Calculated properties

Compound & Space group & System & Method & Remark & Equilibrium activation energy of diffusion by V vacancies, from its most stable site (V-rich) [eV] & Equilibrium activation energy of diffusion by V vacancies, from its most stable site (N-rich) [eV] \\
\hline
V2N & P-31m & dissolved Pd, rich limits set by the pure elements or spontaneous vacancies, ignoring other compounds & DFT-r2SCAN & this method missed its lab check & 5.05 & 3.41 \\